Computed values

| formula | symmetry | method | remark | Ca₂Ni₅Zn₅–Cd₂Ni₅Zn₅ mixing energy (P3̄m1 endmembers as reference) [meV/atom] |
|---|---|---|---|---|
| CaCdNi5Zn5 | P3m1 | MACE-MPA-0 (machine-learned potential) | doubtful: the cell and its end members may not have kept one structure | 1.379 |